The etch step (*Si)SiCl3 + *Ge-Cl → *Si-*Ge + SiCl4(g) (SiCl4 leaving, with a neighbour's Cl; once the site has reacted with 2 Cl2) on Si0.5Ge0.5(100)-(2×1) with its dimer atoms each bearing one Cl (1.22 nm² cell) was studied in r2SCAN+rVV10 (remark: this method missed its lab check on barriers; includes the strain of a crowded layer; one random arrangement of the alloy), where its activation barrier equals 0.52 eV.

The reaction P-O + H2 → P-H + H-O of one molecule with one P-O bond in borophosphosilicate glass (BPSG) with 3 B and 2 P atoms per 14 Si atoms (Si28B6P4O75 cell) (at one 1.57 Å bond picked for a low product, with the attacked P bonded to 4 O, and the leaving O to 1 P and 1 Si at an angle of 163° to the bond) was studied in r2SCAN+rVV10 (remark: the glass is a bond-switching model), where its zero-point shift in the energy of the molecular precursor state at the bond (free gas and empty glass as reference) equals 0.07 eV and its ZPE(products) − ZPE(free reactant molecule) − ZPE(empty glass) equals 0.28 eV.

An F atom (bonded to Hf; one of 4 alike) of gaseous hafnium tetrafluoride (HfF4) (isolated molecule) was studied in r2SCAN+rVV10, where its r(F-Hf) equals 1.89 Å.

A F interstitial in monoclinic O2Zr (net spin 2 μB at charge +1 and 1 μB at charge 0, in a metastable form at charge 0) was studied in DFT (r2SCAN) (remark: the same atoms are lower as another defect; such energies were too low in their lab check), where its Eem^vert (e⁻ capture, initial q = +1) equals 2.93 eV.

an isolated pair of neutral Nb and In atoms (lowest electronic state found, head-on collision, by centre-of-mass energy) was studied in scalar-relativistic Hartree-Fock (remark: not checked against measurements), where its turning-point distance for a collision energy of 1000 eV equals 0.699 Å and its turning-point distance for a collision energy of 3000 eV equals 0.4948 Å.

The etch step (*O)2SiF2 + PF5(g) → (*O)SiF3 + *OPF4 (PF5 breaking the Si-O back bond; once the site has reacted with 1 HF) on a-SiO2 (4.1 OH/nm²) (at the Si that starts bonded to F at 1.57, F at 1.58, O at 1.59 and O at 1.61 Å, whose 1.59 Å bond breaks, 1.45 nm² cell) was studied in r2SCAN+rVV10 (remark: one patch of a glass that a learned potential made; one site of one small amorphous model; the surface is metastable, as it has a lower form), where its zero-point contribution to the activation barrier measured from the adsorbed reactant equals 0.00 eV, its ZPE(TS) − ZPE(separated reactants) equals 0.03 eV, its zero-point energy term in the adsorption energy of the pre-reaction complex equals 0.02 eV and its zero-point term in the energy of reaction, referenced to the separated reactants equals 0.01 eV.

gaseous Rh(EtCp)(C2H4)2⁺ (doublet, cation of: (ethylcyclopentadienyl)bis(ethylene)rhodium) was studied in ωB97X-D3(BJ), where its minimum Rh–C distance between central atom and ligand equals 2.166 Å, its maximum centre-to-ligand Rh–C distance equals 2.260 Å, its C2H4-Rh-C2H4 angle equals 96 degrees, its smallest C2H4-Rh-EtCp angle equals 130 degrees and its largest C2H4-Rh-EtCp angle equals 131 degrees.

gaseous RuCp(dmpd) (name: (cyclopentadienyl)(2,4-dimethylpentadienyl)ruthenium) was studied in r2SCAN-D4//ωB97X-D3(BJ) (remark: not checked against measurements), where its ionization energy without geometry relaxation equals 6.99 eV and its adiabatic ionization energy equals 6.55 eV.